Simulation summary

formula & space group & functional & remark & result \\
\hline
H$_{2}$SSr$_{2}$ & I4/mmm & LMBJ & doubtful & hole mass (harmonic mean over directions) 1.425 m_e \\
HgTe$_{4}$Zn$_{3}$ & P3m1 & r2SCAN & - & density 6.228 g/cm³; mean distance to the nearest neighbour 2.672 Å; lattice constant a 4.387 Å; lattice constant c 14.51 Å; mean distance from the Te site to its 4 nearest neighbours 2.700 Å \\
Li$_{3}$TaTe$_{4}$ & P$\bar{4}$3m & PBEsol & - & lowest optical phonon at the zone centre (negative if imaginary) 26.71 cm⁻¹; mean electronic relative permittivity 4.454; long-wavelength refractive index (mean over directions) 2.110; birefringence (extraordinary less ordinary index) 0.000 \\
Sr2GaSi3 & Pmm2 & HISS+SOC & - & density of states within about 0.2 eV of the Fermi level 0.328 states/eV per atom \\